First-principles data

When the aqueous cleavage of the Si-N bond of Si(NH2)3-NH2 (a cluster model of silicon nitride) by HF with H3PO4 (3 further explicit waters, etchant at 1 mol/L, its parts already together, associative path) is calculated with r2SCAN-D4/SMD//B3LYP-D4 (remark: this method missed its lab check; another of the molecules may react from a side branch more easily; ωB97M-V's Si-N barriers are far below those from measured etch rates), the Gibbs energy barrier at 25 °C (largest rise from the reactants or any minimum reached first, even off the path) is 38.8 kJ/mol and the log10 of the Eyring rate per bond in s⁻¹ (25 °C, 1 mol/L of preassociated etchant) is 6.0.

We ran ωB97M-V/SMD//B3LYP-D4 on Ti–O bond cleavage in Ti(OH)3-OTi(OH)3 (a cluster model of TiO2) by aqueous NH2OH attacking through its O atom (3 further explicit waters, etchant at 1 mol/L, a path on which the metal first binds the new group) (remark: this method missed its lab check; the metal has fewer neighbors than in many solids, so may react far more easily than its film; the metal may hold too few waters; ωB97M-V's barriers on metals are below measured ones; forms with a further bridge, which can be much lower, were left out) and found that its Gibbs energy barrier at 25 °C (largest rise from the reactants or any minimum reached first) is 40.7 kJ/mol and its log10 of the Eyring rate per bond in s⁻¹ (25 °C, 1 mol/L of etchant) is 5.7.